Simulation summary

amorphous 5:1:6 indium-gallium-zinc oxide, O atom (bonded to 1 In and 3 Zn; 3.35 Å from the defect) at an O vacancy (charge +2; the missing O was bonded to 2 In and 1 Ga; nearest metals In at 2.2 Å, Ga at 2.5 Å, Zn at 3.2 Å, Zn at 3.3 Å and In at 3.3 Å) / HSE06 on r2SCAN geometries (remark: such values missed their lab check; a learned potential made the glass; includes a lasting rearrangement of the glass) / C_Q(¹⁷O) 3.82 MHz
amorphous InGaZnO4 of low density (4.75 g/cm³), O atom (bonded to 2 Ga and 1 Zn at 1.83 to 1.92 Å), defect-free, quenched sample 5 / HSE06 on r2SCAN geometries (remark: such values missed their lab check; a learned potential made the glass) / C_Q(¹⁷O) 5.64 MHz
amorphous In-Ga-Zn oxide (In:Ga:Zn = 5:1:3), O atom (bonded to 1 In and 2 Ga; 3.06 Å from the defect) at an O vacancy (charge +2; the missing O was bonded to 2 In, 1 Ga and 1 Zn; nearest metals In at 2.3 Å, In at 2.3 Å, Zn at 2.5 Å, Ga at 2.9 Å and In at 3.3 Å) / LAK on r2SCAN geometries (remark: such values missed their lab check; a learned potential made the glass; the structure isn't a minimum in HSE06; includes a lasting rearrangement of the glass) / C_Q(¹⁷O) 4.82 MHz
indium zinc oxide (amorphous, 1 In per 2 Zn), O atom (bonded to 1 In and 2 Zn; to 2 In and 2 Zn without the defect; 3.48 Å from the defect) at interstitial H (charge -1; as a hydroxyl; nearest metals Zn at 2.3 Å, Zn at 2.4 Å, Zn at 2.5 Å, In at 2.8 Å and Zn at 3.0 Å) / HSE06 on r2SCAN geometries (remark: such values missed their lab check; a learned potential made the glass; metals trap two of the electrons, and in HSE06 such forms are almost never as stable as charge +1) / C_Q(¹⁷O) 3.70 MHz
gallium zinc oxide (amorphous, 5 Ga per 1 Zn), O atom (bonded to 3 Ga; 3.42 Å from the defect) at interstitial H (charge +1; as a hydroxyl; nearest metals Zn at 2.4 Å, Ga at 2.6 Å, Ga at 2.6 Å, Zn at 2.8 Å and Zn at 2.8 Å) / r2SCAN (remark: such values missed their lab check; a learned potential made the glass) / C_Q(¹⁷O) 6.10 MHz / η$_{Q}$ 0.69
In$_{2}$O$_{3}$ in the amorphous state, O atom (bonded to 3 In; to 4 In without the defect; 1.99 Å from the defect) at an O vacancy (charge +2; the missing O was bonded to 4 In; nearest metals In at 2.0 Å, In at 2.4 Å, In at 2.5 Å, In at 2.7 Å and In at 3.2 Å) / LAK on r2SCAN geometries (remark: such values missed their lab check; a learned potential made the glass; includes a lasting rearrangement of the glass) / C_Q(¹⁷O) 4.39 MHz
amorphous In-Ga-Zn oxide (In:Ga:Zn = 1:4:1), O atom (bonded to 3 Ga; 3.00 Å from the defect) at an O vacancy holding one H (charge +1; as H on metal; the missing O was bonded to 3 Ga; nearest metals Ga at 1.8 Å, Ga at 2.3 Å, Ga at 2.8 Å, Ga at 3.0 Å and Ga at 3.1 Å) / HSE06 on r2SCAN geometries (remark: such values missed their lab check; a learned potential made the glass) / C_Q(¹⁷O) 5.80 MHz
amorphous 2:1:3 indium-gallium-zinc oxide, O atom (bonded to 2 In, 1 Ga and 1 Zn; 3.61 Å from the defect) at interstitial H (charge +1; as a hydroxyl; nearest metals Ga at 2.4 Å, In at 2.6 Å, In at 2.7 Å, In at 2.8 Å and In at 3.1 Å) / r2SCAN (remark: such values missed their lab check; a learned potential made the glass) / C_Q(¹⁷O) -2.36 MHz / η$_{Q}$ 0.61
amorphous 4:2:3 indium-gallium-zinc oxide, O atom (bonded to 2 In and 2 Zn; 3.27 Å from the defect) at interstitial H (charge +1; as a hydroxyl; nearest metals Zn at 2.3 Å, Zn at 2.4 Å, Zn at 2.8 Å, In at 2.9 Å and Zn at 2.9 Å) / r2SCAN (remark: such values missed their lab check; a learned potential made the glass) / C_Q(¹⁷O) 2.13 MHz / η$_{Q}$ 0.15
indium gallium oxide (amorphous, 1 In per 5 Ga), O atom (bonded to 3 Ga at 1.82 to 1.89 Å), defect-free quenched configuration #2 / HSE06 on r2SCAN geometries (remark: such values missed their lab check; a learned potential made the glass) / C_Q(¹⁷O) 5.91 MHz
indium zinc oxide (amorphous, 1 In per 1 Zn), O atom (bonded to 3 In and 1 Zn; 3.34 Å from the defect) at an O vacancy holding one H (charge +1; as H on metal; the missing O was bonded to 1 In and 3 Zn; nearest metals Zn at 1.7 Å, In at 2.2 Å, Zn at 2.4 Å, Zn at 2.5 Å and In at 3.3 Å) / HSE06 on r2SCAN geometries (remark: such values missed their lab check; a learned potential made the glass) / C_Q(¹⁷O) -2.77 MHz
amorphous In-Ga-Zn oxide (In:Ga:Zn = 2:2:1), O atom (bonded to 2 Ga and 1 Zn; 2.74 Å from the defect) at interstitial H (charge -1; as H on metal; nearest metals Zn at 1.6 Å, In at 1.9 Å, In at 3.0 Å, Zn at 3.3 Å and Zn at 3.3 Å) / r2SCAN (remark: such values missed their lab check; a learned potential made the glass; usually not the lowest form at this charge; includes a lasting rearrangement of the glass) / C_Q(¹⁷O) 5.55 MHz / η$_{Q}$ 0.43
amorphous 2:3:1 indium-gallium-zinc oxide, O atom (bonded to 1 In and 2 Ga; 3.91 Å from the defect) at interstitial H (charge -1; as H on metal; nearest metals Ga at 1.6 Å, In at 2.2 Å, Ga at 3.0 Å, Zn at 3.0 Å and Ga at 3.3 Å) / LAK on r2SCAN geometries (remark: such values missed their lab check; a learned potential made the glass; usually not the lowest form at this charge; includes a lasting rearrangement of the glass) / C_Q(¹⁷O) 4.37 MHz
indium zinc oxide (amorphous, 2 In per 1 Zn), O atom (bonded to 2 In and 1 Zn; 3.78 Å from the defect) at an O vacancy (charge 0; the missing O was bonded to 3 In; nearest metals In at 1.6 Å, In at 2.0 Å, In at 2.3 Å, In at 3.6 Å and In at 3.6 Å) / LAK on r2SCAN geometries (remark: such values missed their lab check; a learned potential made the glass; it may ionize in a larger cell) / C_Q(¹⁷O) 4.61 MHz
indium zinc oxide (amorphous, 1 In per 5 Zn), O atom (bonded to 2 In and 2 Zn; 3.11 Å from the defect) at an O vacancy (charge +2; the missing O was bonded to 4 Zn; nearest metals Zn at 1.9 Å, Zn at 2.3 Å, Zn at 2.3 Å, Zn at 2.6 Å and Zn at 3.1 Å) / HSE06 on r2SCAN geometries (remark: such values missed their lab check; a learned potential made the glass; the sign means little, as η is near 1) / C_Q(¹⁷O) -2.98 MHz
amorphous 1:1:4 indium-gallium-zinc oxide, O atom (bonded to 2 Ga and 1 Zn at 1.82 to 1.92 Å), defect-free quenched configuration #2 / r2SCAN with semicore states (remark: such values missed their lab check; a learned potential made the glass) / C_Q(¹⁷O) 4.65 MHz